Simulation summary

Task: estimate the rev-vdW-DF2 with HSE06 band edges result for a Br-for-O substitution in rhombohedral YOF (R-3m) (with the pure elements as reservoirs) (remark: not converged with the cell's size; not checked against measurements).
Answer: energy of defect formation with the Fermi level at the gap centre 5.44 eV and favoured charge state with the Fermi energy at the middle of the band gap 1 e

Task: estimate the r2SCAN+rVV10 with HSE06 band edges result for a P-for-S substitution in galena (PbS) (Fm-3m) (with the pure elements as reservoirs) (remark: not checked against measurements).
Answer: energy of defect formation with the Fermi level at the gap centre 1.51 eV and favoured charge state with the Fermi energy at the middle of the band gap -1 e

Task: estimate the rev-vdW-DF2 with HSE06 band edges result for a Cd-for-Zn substitution in ZnTe (F-43m) (with the pure elements as reservoirs) (remark: not checked against measurements).
Answer: energy of defect formation with the Fermi level at the gap centre 0.26 eV and favoured charge state with the Fermi energy at the middle of the band gap 0.00 e

Task: estimate the HSE06 result for Rh on Ge's site in rutile GeO2 (P42/mnm) (with the pure elements as reservoirs) (remark: a hybrid suits this metal reservoir poorly; not checked against measurements).
Answer: energy of defect formation with the Fermi level at the gap centre 2.92 eV, favoured charge state with the Fermi energy at the middle of the band gap 0.00 e, defect formation energy at the valence band maximum (q = +1) 2.25 eV, defect formation energy at the valence band maximum (q = 0) 2.92 eV and defect formation energy at the valence band maximum (q = -1) 4.85 eV

Task: estimate the rev-vdW-DF2 with HSE06 band edges result for a Ca-for-Zn substitution in ordered Mg<sub>0.125</sub>Zn<sub>0.875</sub>Se (F-43m) (an ordered alloy, on the 4b site with 4 Se neighbours at a mean 2.47 Å, with the pure elements as reservoirs) (remark: not checked against measurements).
Answer: energy of defect formation with the Fermi level at the gap centre -1.55 eV and favoured charge state with the Fermi energy at the middle of the band gap 0.00 e

Task: estimate the r2SCAN with HSE06 band edges result for Si in an interstitial position in ordered Mg<sub>0.5</sub>Zn<sub>0.5</sub>O (Pmc2<sub>1</sub>) (an ordered alloy, with the pure elements as reservoirs) (remark: a lower state may be missing; an unsure finite-size correction; not checked against measurements).
Answer: energy of defect formation with the Fermi level at the gap centre -0.62 eV and favoured charge state with the Fermi energy at the middle of the band gap 4 e

Q: What does HSE06 give for a Ta-for-Ga substitution in ordered Ga<sub>0.875</sub>Al<sub>0.125</sub>As (F-43m) (an ordered alloy, on the 4a site with 4 As neighbours at a mean 2.46 Å, with the pure elements as reservoirs) (remark: a hybrid suits this metal reservoir poorly; not checked against measurements)?
A: The energy of defect formation with the Fermi level at the gap centre is 2.38 eV, the favoured charge state with the Fermi energy at the middle of the band gap is 0.00 e, the defect formation energy at the valence band maximum (q = +2) is 1.58 eV, the defect formation energy at the valence band maximum (q = +1) is 1.75 eV and the defect formation energy at the valence band maximum (q = 0) is 2.38 eV.

Task: estimate the rev-vdW-DF2 with HSE06 band edges result for a Fe-for-Sc substitution in bixbyite Sc<sub>2</sub>O<sub>3</sub> (on the 8a site with 6 O neighbours at a mean 2.12 Å, with the pure elements as reservoirs) (remark: not checked against measurements).
Answer: energy of defect formation with the Fermi level at the gap centre 6.32 eV and favoured charge state with the Fermi energy at the middle of the band gap 0.00 e

Task: estimate the r2SCAN with HSE06 band edges result for a La-for-Zn substitution in ordered ZnSe<sub>0.25</sub>S<sub>0.75</sub> (P-43m) (an ordered alloy, with the pure elements as reservoirs) (remark: not converged with the cell's size; not checked against measurements).
Answer: energy of defect formation with the Fermi level at the gap centre -1.65 eV and favoured charge state with the Fermi energy at the middle of the band gap 1 e

Task: estimate the rev-vdW-DF2 with HSE06 band edges result for a H-for-Sb substitution in ordered Ga<sub>0.5</sub>Al<sub>0.5</sub>Sb (P-4m2) (an ordered alloy, with the pure elements as reservoirs) (remark: not checked against measurements).
Answer: energy of defect formation with the Fermi level at the gap centre 2.27 eV and favoured charge state with the Fermi energy at the middle of the band gap 0.00 e

Task: estimate the rev-vdW-DF2 with HSE06 band edges result for C in an interstitial position in ordered Mg<sub>0.25</sub>Zn<sub>0.75</sub>Se (P-43m) (an ordered alloy, with the pure elements as reservoirs) (remark: a lower state may be missing; not checked against measurements).
Answer: energy of defect formation with the Fermi level at the gap centre 5.36 eV and favoured charge state with the Fermi energy at the middle of the band gap 1 e

Q: What does r2SCAN with HSE06 band edges give for an Au-for-In substitution in ordered In<sub>0.5</sub>Al<sub>0.5</sub>P (P-4m2) (with the pure elements as reservoirs) (remark: not checked against measurements)?
A: The energy of defect formation with the Fermi level at the gap centre is 1.96 eV and the favoured charge state with the Fermi energy at the middle of the band gap is -1 e.

Task: estimate the rev-vdW-DF2 with HSE06 band edges result for a B-for-Mo substitution in alpha-MoO<sub>3</sub> (with the pure elements as reservoirs) (remark: not checked against measurements).
Answer: energy of defect formation with the Fermi level at the gap centre 3.82 eV and favoured charge state with the Fermi energy at the middle of the band gap 1 e

Q: What does rev-vdW-DF2 with HSE06 band edges give for a Zn-for-Al substitution in ordered Ga<sub>0.75</sub>Al<sub>0.25</sub>P (P-43m) (an ordered alloy, with the pure elements as reservoirs) (remark: not checked against measurements)?
A: The energy of defect formation with the Fermi level at the gap centre is 0.80 eV and the favoured charge state with the Fermi energy at the middle of the band gap is -1 e.

Task: estimate the HSE06 result for Fe in an interstitial position in ordered In<sub>0.25</sub>Al<sub>0.75</sub>P (P-43m) (an ordered alloy, with the pure elements as reservoirs) (remark: a lower state may be missing; a hybrid suits this metal reservoir poorly; not checked against measurements).
Answer: energy of defect formation with the Fermi level at the gap centre 1.49 eV, favoured charge state with the Fermi energy at the middle of the band gap 1 e, defect formation energy at the valence band maximum (q = +2) -0.54 eV, defect formation energy at the valence band maximum (q = +1) 0.29 eV and defect formation energy at the valence band maximum (q = 0) 2.31 eV

Q: What does HSE06 give for Pt in an interstitial position in cubic perovskite SrTiO<sub>3</sub> (with the pure elements as reservoirs) (remark: a lower state may be missing; a hybrid suits this metal reservoir poorly; not checked against measurements)?
A: The energy of defect formation with the Fermi level at the gap centre is 2.98 eV, the favoured charge state with the Fermi energy at the middle of the band gap is 2 e, the defect formation energy at the valence band maximum (q = +4) is -1.06 eV, the defect formation energy at the valence band maximum (q = +3) is -0.84 eV and the defect formation energy at the valence band maximum (q = +2) is -0.35 eV.

Q: What does rev-vdW-DF2 with HSE06 band edges give for a P-for-As substitution in ordered In<sub>0.25</sub>Al<sub>0.75</sub>As (P-43m) (an ordered alloy, with the pure elements as reservoirs) (remark: not checked against measurements)?
A: The energy of defect formation with the Fermi level at the gap centre is -0.19 eV and the favoured charge state with the Fermi energy at the middle of the band gap is 0.00 e.

Q: What does HSE06 give for a Sb-for-Cd substitution in zincblende CdTe (F-43m) (with the pure elements as reservoirs) (remark: not checked against measurements)?
A: The energy of defect formation with the Fermi level at the gap centre is 2.10 eV, the favoured charge state with the Fermi energy at the middle of the band gap is 1 e, the defect formation energy at the valence band maximum (q = +2) is 1.26 eV, the defect formation energy at the valence band maximum (q = +1) is 1.31 eV and the defect formation energy at the valence band maximum (q = 0) is 2.67 eV.

Task: estimate the r2SCAN+rVV10 with HSE06 band edges result for a Ti-for-Zn substitution in ordered Mg<sub>0.5</sub>Zn<sub>0.5</sub>Se (P-4m2) (an ordered alloy, with the pure elements as reservoirs) (remark: not checked against measurements).
Answer: energy of defect formation with the Fermi level at the gap centre -0.27 eV and favoured charge state with the Fermi energy at the middle of the band gap 1 e

Task: estimate the rev-vdW-DF2 with HSE06 band edges result for a Br-for-Te substitution in Bi<sub>3</sub>SbTe<sub>6</sub> (R-3m) (an ordered alloy, on the 3a site with 6 Bi neighbours at a mean 3.26 Å, with the pure elements as reservoirs) (remark: not checked against measurements).
Answer: energy of defect formation with the Fermi level at the gap centre -0.55 eV and favoured charge state with the Fermi energy at the middle of the band gap 1 e

Q: What does r2SCAN with HSE06 band edges give for a Re-for-Al substitution in YAl<sub>3</sub>N<sub>4</sub> (Cm) (an ordered alloy, on the 2a site with 4 N neighbours at a mean 1.96 Å, with the pure elements as reservoirs) (remark: not checked against measurements)?
A: The energy of defect formation with the Fermi level at the gap centre is 4.41 eV and the favoured charge state with the Fermi energy at the middle of the band gap is 2 e.

Task: estimate the r2SCAN with HSE06 band edges result for a Ca-for-Sc substitution in ordered Sc<sub>0.125</sub>Al<sub>0.875</sub>N (Cm) (an ordered alloy, with the pure elements as reservoirs) (remark: not checked against measurements).
Answer: energy of defect formation with the Fermi level at the gap centre 3.38 eV and favoured charge state with the Fermi energy at the middle of the band gap -1 e

Q: What does HSE06 give for a Ni-for-As substitution in alpha-As<sub>2</sub>Se<sub>3</sub> (on the 4e site with 3 Se neighbours at a mean 2.42 Å, with the pure elements as reservoirs) (remark: a hybrid suits this metal reservoir poorly; not checked against measurements)?
A: The energy of defect formation with the Fermi level at the gap centre is -0.07 eV, the favoured charge state with the Fermi energy at the middle of the band gap is -1 e, the defect formation energy at the valence band maximum (q = +1) is 0.30 eV, the defect formation energy at the valence band maximum (q = 0) is 0.42 eV and the defect formation energy at the valence band maximum (q = -1) is 0.95 eV.